Crystal  Symmetry  Functional  Remark  Result
orthorhombic magnesium tin nitride (MgSnN2)  Pna2_1  r2SCAN  signs depend on the cell's orientation  piezoelectric coefficient e15 -0.39 C m⁻²; piezoelectric coefficient e24 -0.34 C m⁻²; piezoelectric coefficient e31 -0.53 C m⁻²; piezoelectric coefficient e32 -0.58 C m⁻²; piezoelectric coefficient e33 1.31 C m⁻²
γ-Sr2GeSe4  -  r2SCAN+rVV10 and r2SCAN  signs depend on the cell's orientation  piezoelectric coefficient e15 -0.62 C m⁻²; piezoelectric coefficient e24 0.26 C m⁻²; piezoelectric coefficient e31 -0.45 C m⁻²; piezoelectric coefficient e32 0.08 C m⁻²; piezoelectric coefficient e33 0.37 C m⁻²
GeO2  C2  r2SCAN  signs depend on the cell's orientation  piezoelectric coefficient e34 0.16 C m⁻²; piezoelectric coefficient e36 0.07 C m⁻²
triclinic CuCoP2O7  P1  r2SCAN+U and HSE06  signs depend on the cell's orientation  piezoelectric coefficient e21 0.08 C m⁻²; piezoelectric coefficient e22 0.20 C m⁻²; piezoelectric coefficient e23 -0.09 C m⁻²; piezoelectric coefficient e24 -0.12 C m⁻²; piezoelectric coefficient e25 0.20 C m⁻²; piezoelectric coefficient e26 -0.13 C m⁻²
BaGaON  Pca21  r2SCAN  signs depend on the cell's orientation  piezoelectric coefficient e15 0.48 C m⁻²; piezoelectric coefficient e24 0.28 C m⁻²; piezoelectric coefficient e31 0.08 C m⁻²; piezoelectric coefficient e32 0.39 C m⁻²; piezoelectric coefficient e33 -0.29 C m⁻²
monoclinic InP3O9  Cc  r2SCAN  signs depend on the cell's orientation  piezoelectric coefficient e31 0.05 C m⁻²; piezoelectric coefficient e32 -0.11 C m⁻²; piezoelectric coefficient e33 0.17 C m⁻²; piezoelectric coefficient e35 0.12 C m⁻²
triclinic bismuth iron titanium oxide (Bi2FeTiO6)  P1  r2SCAN+U and HSE06  signs depend on the cell's orientation  piezoelectric coefficient e11 0.71 C m⁻²; piezoelectric coefficient e12 1.07 C m⁻²; piezoelectric coefficient e13 -0.22 C m⁻²; piezoelectric coefficient e14 0.66 C m⁻²; piezoelectric coefficient e15 2.60 C m⁻²; piezoelectric coefficient e16 1.88 C m⁻²
monoclinic ordered Mg0.5Cd0.5Te  Pm  r2SCAN+rVV10 and r2SCAN  signs depend on the cell's orientation  piezoelectric coefficient e11 -0.02 C m⁻²; piezoelectric coefficient e12 0.05 C m⁻²; piezoelectric coefficient e13 0.05 C m⁻²; piezoelectric coefficient e15 -0.02 C m⁻²; piezoelectric coefficient e24 -0.04 C m⁻²; piezoelectric coefficient e26 0.02 C m⁻²